DFT-HSE06 run on Na3ScI6 [Fm-3m] finished: computed Eg (direct) = 3.325 eV